DFT results

(2×2)-O_fcc/Ir(111) at θ_O = 0.25, surface Ir atom (bonded to 9 Ir, and to Cl of the adsorbate; 1.2 Å below the adsorbate-free surface's top heavy atom; one of 3 alike) beside reacted SiCl4 (split into Cl3Si (on Ir and O) and Cl (on Ir)), adsorbed at an areal density of 0.98/nm² by r2SCAN+rVV10 (remark: other products may be lower) => shortest bond length Ir-Ir 2.67 Å, longest bond length Ir-Ir 2.78 Å, bond length Ir-Cl (to the adsorbate) 2.44 Å